DFT results

Compound & Case & Functional & Remark & Result \\
\hline
C_O+F near the a-SiO2/a-InGaZnO4 interface (model 2) & at a depth of 2.0 Å in amorphous InGaZnO4 from interface 1 & DFT (r2SCAN) & one site in one model; a nearby site is lower; a lower state of another sort isn't counted; includes a wider rearrangement of the stack; not checked against measurements & binding energy with respect to atomic F (positive = exothermic binding), q = +2 → +2 3.94 eV \\
F-decorated O vacancy near the interface of amorphous Al2O3 on amorphous InGaZnO4 & at a depth of 0.6 Å in amorphous Al2O3 from interface 1 & hybrid DFT (HSE06) & one site in one model; a lower structure may be missing; not checked against measurements & fluorine binding energy (positive when bound, relative to the free atom) for EF at the top of the valence band of amorphous InGaZnO4 1.99 eV; Eb(F) at EF = midgap of a-InGaZnO4 (vs. free F atom, Eb > 0 means bound) 3.30 eV; binding energy Eb referenced to an isolated F atom, positive for a bound state, for the Fermi level at the conduction band minimum of amorphous InGaZnO4 4.61 eV \\
regular C-C bond with added F near the interface of SiO2 on the polar faces of 4H-SiC (model 4) & at a depth of 1.1 Å in 4H-SiC, measured from interface 1 between its Si face (0001) and SiO2 & hybrid DFT (HSE06) & one site in one model; the passivant doesn't stay bonded at the defect; the defect moves or rebonds away from this site; not checked against measurements & binding energy with respect to atomic F (positive = exothermic binding), q = 0 → 0 1.89 eV \\